Computed values

La6TaO12 (R-3, No. 148) / r2SCAN meta-GGA / magnetic moment 0.05 μB per atom
C15b Laves phase MgCu4Sn / r2SCAN meta-GGA / magnetic moment 0.00 μB per atom
Mn5Ga3 (P4/mmm) / r2SCAN meta-GGA / magnetic moment 0.00 μB per atom
Mg3FeO4 (I4/mcm) / r2SCAN+U / magnetic moment 0.00 μB per atom
Ta3SiC (Pnma, No. 62) / r2SCAN meta-GGA / magnetic moment 0.00 μB per atom
Ti4Fe3Rh (P4/mmm, No. 123) / r2SCAN meta-GGA / magnetic moment 0.13 μB per atom
Ba2NiZn (Amm2, No. 38) / r2SCAN meta-GGA / magnetic moment 0.00 μB per atom
Zn2GeSiAs4 (I-4, No. 82) / r2SCAN meta-GGA / magnetic moment 0.00 μB per atom
Sc2Ir6C (Fm-3m, No. 225) / r2SCAN meta-GGA / magnetic moment 0.00 μB per atom
Nb2Fe3Ga (P6_3/mmc, No. 194) / r2SCAN meta-GGA / magnetic moment 0.00 μB per atom
boron subphosphide (B6P) (R-3m, No. 166) / r2SCAN meta-GGA / magnetic moment 0.00 μB per atom
Ta4MoC4 (I4/m, No. 87) / r2SCAN meta-GGA / magnetic moment 0.00 μB per atom
Ti3Se4 (Cmm2) / r2SCAN meta-GGA / magnetic moment 0.00 μB per atom
Hf4GaN2 (P6_3/mmc, No. 194) / r2SCAN meta-GGA / magnetic moment 0.00 μB per atom
TiPdGe (P-62m, No. 189) / r2SCAN meta-GGA / magnetic moment 0.00 μB per atom
Li5IrZn2 (Pbam, No. 55) / r2SCAN meta-GGA / magnetic moment 0.00 μB per atom
MnPdO4 (P21/c) / r2SCAN+U / magnetic moment 0.00 μB per atom
La3Mn2S6Br (P21) / r2SCAN meta-GGA / magnetic moment 0.00 μB per atom
trimanganese silicide (Mn3Si) (I4/mmm, No. 139) / r2SCAN meta-GGA / magnetic moment 0.27 μB per atom
MnPd3O8 (P2/m, No. 10) / r2SCAN meta-GGA (remark: the magnetic order is undecided) / magnetic moment 0.00 μB per atom
MgV3O7 (Pnma, No. 62) / r2SCAN+U (remark: the magnetic order is undecided) / magnetic moment 0.00 μB per atom
Sc7Ni2Te2 (Imm2, No. 44) / r2SCAN meta-GGA (remark: the magnetic order is undecided) / magnetic moment 0.06 μB per atom
V5Cr4Ru (P4/mmm) / r2SCAN meta-GGA (remark: the magnetic order is undecided) / magnetic moment 0.20 μB per atom
Nb2SiC (P6_3/mmc, No. 194) / r2SCAN meta-GGA / magnetic moment 0.00 μB per atom
Al2SiTe (Pna2_1, No. 33) / r2SCAN meta-GGA / magnetic moment 0.00 μB per atom
La2Pt2O7 (Fd-3m, No. 227) / r2SCAN meta-GGA / magnetic moment 0.00 μB per atom
ZrNb2C2 (Immm, No. 71) / r2SCAN meta-GGA / magnetic moment 0.00 μB per atom
Mn5Co6Ge (Immm) / r2SCAN meta-GGA / magnetic moment 1.75 μB per atom
Fe5Ni2 (I4/mmm, No. 139) / r2SCAN meta-GGA (remark: the magnetic order is undecided) / magnetic moment 2.16 μB per atom
La5Pt6 (Cmmm, No. 65) / r2SCAN meta-GGA / magnetic moment 0.00 μB per atom
C14 TbMg2 / r2SCAN meta-GGA (remark: 4f moments left out) / magnetic moment 0.00 μB per atom
NaBaAlH6 (Pnma, No. 62) / r2SCAN meta-GGA / magnetic moment 0.00 μB per atom